Simulation summary

- phosphorus on the silicon site near the SiO₂/Si₃N₄ interface, 0.9 Å into the amorphous SiO2 from interface 2, at a site bonded to 1 N + 3 O, Fermi level at the VBM of amorphous Si3N4, against black P and Si: HSE06 (remark: one site in one model; not checked against measurements) defect formation energy in charge state +1 1.08 eV, defect formation energy in charge state 0 3.70 eV, defect formation energy in charge state -1 5.96 eV
- CH2C(O)CHC(CH2)O adsorbed on Al/Ru-terminated RuAl(110): RPBE//rev-vdW-DF2 (remark: the same calculation in rev-vdW-DF2 missed its lab check) formation energy referenced to gas-phase CH₄, H₂O and H₂ 7.00 eV
- AlCp adsorbed on Al/Cu-terminated η2-CuAl(001) (axes b < c < a): optB88-vdW//rev-vdW-DF2 (remark: the same calculation in rev-vdW-DF2 missed its lab check) formation energy (against AlCp(g)) -1.35 eV, formation energy relative to Al(s), CH₄(g) and H₂(g) 5.24 eV
- Si/Ti-terminated Ti₅Si₃(0001) with adsorbed SiCl₂I: RPBE//rev-vdW-DF2 (remark: the same calculation in rev-vdW-DF2 missed its lab check; the program warned about an electronic state) E_f (vs. HCl(g), SiH₄(g), HI(g), H₂(g)) -3.70 eV